Calculated properties

perovskite LaScO3 | r²SCAN+U ΔSCF, scaled to measurement | position of the lowest-energy 4f-5d absorption band of trivalent cerium: 3.90 eV | photon energy of Ce(III) 5d-4f luminescence: 3.37 eV